DFT results

crystal	case	method	remark	rising-edge energy at 0.25 Mb in the O K-edge absorption spectrum [eV]	centre of gravity of the oxygen K-edge X-ray absorption spectrum over 528–548 eV [eV]	X-ray absorption peak energy Ep (O K edge, 1st of 3 peaks) [eV]	photon energy of O K-edge absorption peak 2 of 3 [eV]	oxygen K-edge NEXAFS peak position (3rd peak out of 3) [eV]
amorphous InGaZnO4 of low density (4.75 g/cm³)	O atom (neighbours Ga at 1.84 Å (which has 4 O), Ga at 1.96 Å (4 O), In at 2.08 Å (4 O)), defect-free, quenched sample 6, 1 eV broadening, energy scale calibrated to ZnO's measured peak	r2SCAN with a full core hole	such values missed their lab check; a learned potential made the glass	532.11	538.55	533.5	536.8	539.4